DFT results

According to r2SCAN with HSE06 band edges, the S<sub>O</sub> defect in TeO<sub>3</sub> in R-3c (μ<sub>i</sub> fixed by the host's decomposition phases) (remark: further charges may be stable) has a formation energy with the Fermi level at midgap of 5.63 eV.